Simulation summary

Formula & Symmetry & System & observed & Functional & Remark & Result \\
\hline
F$_{8}$InPd$_{2}$ & C2/m & +1% uniaxial deformation along [010], cell otherwise fixed & - & HISS & - & density of states within about 0.4 eV of the Fermi level 0.101 states/eV per atom; energy relative to the unstrained cell 0.715 meV/atom; uniaxial stress, positive in tension 1.658 GPa \\
ordered Cs$_{0.5}$Rb$_{0.5}$KAuSb & Pm & - & - & HSE06 hybrid DFT & - & calculated band gap 1.6 eV \\
MnRh & Pmma & - & - & HSE06 hybrid DFT & not the ground state; doubtful & density of states within about 0.2 eV of the Fermi level 0.525 states/eV per atom; mean Fermi velocity 5.277 10⁵ m/s \\
Al$_{2}$Fe$_{7}$ & P-3m1 & biaxially strained by +2.4% in the (0001) plane & - & PBEsol+DMFT & - & largest lasting moment of a d shell in the paramagnet 2.358 μB; largest instantaneous moment of a d shell 2.639 μB \\
Br$_{6}$KNaTe & P312 & - & - & r2SCAN+D3(BJ)-ATM & - & volume 35 Å³/atom \\
NiS & Fm-3m & - & NiS (millerite, R3m): formation enthalpy = -82 kJ/mol (298.15 K) & DFT (PBEsol) & - & formation energy -0.3 eV/atom \\
ordered Cd$_{0.5}$Mg$_{0.5}$S$_{0.5}$Se$_{0.5}$ & R3m & - & - & DFT (PBEsol) & - & volume 25 Å³/atom \\
ordered Mg$_{0.2}$Zn$_{0.8}$Se & I-4m2 & -4.5% biaxial (001) strain at constant perpendicular cell length & - & DFT (PBEsol) & without LO-TO splitting & highest zone-center phonon frequency 380 cm-1 \\
Ga1 P1 S2 Se2 & C2 & - & - & r2SCAN+D3(BJ) & without LO-TO splitting & highest zone-center phonon frequency 536 cm-1 \\
FeMn$_{2}$Sn$_{3}$ & Cmmm & - & - & DFT (PBEsol) & - & volume 18 Å³/atom \\
TaPO & P21/c & - & - & r2SCAN meta-GGA & - & density 8.786 g/cm³; mean distance to the nearest neighbour 2.155 Å; lattice constant a 5.856 Å; lattice constant b 5.639 Å; lattice constant c 5.274 Å; β of the conventional cell 98.38 ° \\
GaHfRh$_{6}$ & P4/mmm & - & - & HSE03 & - & density of states within about 0.2 eV of the Fermi level 0.515 states/eV per atom \\